DFT results

| formula | symmetry | system | functional | remark | result | experimental value |
|---|---|---|---|---|---|---|
| tetragonal Y8NbV7O32 | I-4, No. 82 | - | B3LYP | - | magnetization M 0.00 Bohr magnetons per atom | - |
| Ag2In2Se3S | C2 | neutral S vacancy, S-rich | HSE06+D3 | - | E_f 2.13 eV | - |
| Ca6ScCr(BO3)6 | R-3 | - | HSE06 | - | heat of formation -2.93 eV atom⁻¹ | - |
| CeZnPO | R-3m | - | r2SCAN | - | largest atomic magnetic moment 0.90 μB; magnetic polarization J 0.00 T; energy of the lowest non-ferromagnetic order relative to the ferromagnetic state -4 meV per magnetic atom | - |
| orthorhombic ZnInAsSe | Pca21, No. 29 | - | r2SCAN | - | bulk modulus K 59 GPa | - |
| cubic ordered Mg0.75Hg0.25S | P-43m, No. 215 | oxygen in an interstitial position (O_i) | r²SCAN, against HSE06's band edges | - | donor ionization energy 2.38 eV; acceptor ionisation energy (EA − EV) 2.26 eV; min(ET − EV, EC − ET) for the deepest defect level 0.71 eV | - |
| triclinic Sr16Sc7CrW8O48 | P-1, No. 2 | - | r²SCAN+U | - | heat of formation -3.13 eV atom⁻¹ | - |
| diaspore (AlO(OH)) | Pnma | - | r²SCAN+rVV10 | - | density 3.41 g cm⁻³; signed distance to the hull of all other phases (positive above) -22 meV atom⁻¹; E_coh 5.49 eV atom⁻¹ | density = 3.378 g/cm³ (diaspore, 298 K, X-ray density) |
| K4Zr5O12 | P-3m1 | - | an optimally tuned hybrid (PBE-based, with a spin-orbit correction) | - | computed lowest direct band gap minus fundamental band gap from the optimally tuned hybrid 0.00 eV | - |
| tetragonal trivanadium silicide (V3Si) | P42/n, No. 86 | (100) surface | r2SCAN | - | specific surface energy 2.51 J/m² | - |
| Ba2MnZn2As2O2 | I4/mmm | (102) surface | r2SCAN | - | specific surface energy 0.76 J/m² | - |
| orthorhombic ScPd3Sn(100) | Cmcm, No. 63 | - | r2SCAN | - | work function Φ 4.31 eV | - |
| monoclinic LiVO3 | C2/c | - | DD-RSH-CAM | - | computed Eg^dir − Eg (DD-RSH-CAM) 0.12 eV | - |
| hexagonal Nd2Ni12P7 | P-6, No. 174 | - | RPBE | - | H adsorption energy (RPBE) -0.59 eV; S adsorption energy (RPBE) -1.75 eV; RPBE adsorption energy difference E_ads(H) − E_ads(S) 1.16 eV | - |
| β-aluminum titanate | Cmcm, No. 63 | - | G0W0 from r²SCAN | - | computed Eg,dir − Eg (G0W0, no excitonic effects) 0.23 eV | - |
| cubic ordered Mg0.25Cd0.75O | P-43m, No. 215 | hydrogen in an interstitial position (H_i) | a hydrogen-like model (on r²SCAN's band mass) | a hydrogen-like estimate | donor ionization energy 0.03 eV; min(ET − EV, EC − ET) for the deepest defect level 0.03 eV | - |